With DFT-r2SCAN, we obtain for an O atom (bonded to 2 In and 1 Zn; 2.97 Å from the defect) at an O vacancy (charge 0; the missing O was bonded to 1 Ga and 3 Zn; nearest metals Zn at 1.7 Å, Zn at 1.8 Å, Ga at 1.8 Å, Zn at 2.6 Å and In at 3.4 Å) in glassy InGaZnO₄ (remark: not checked against measurements; a learned potential made the glass; with the core hole its sign may differ) an initial-state oxygen 1s core-electron binding energy minus its mean value in the film without defects of -0.35 eV and an initial-state contribution to the O 1s binding energy shift, referenced to the same atom with no defect present of 0.00 eV.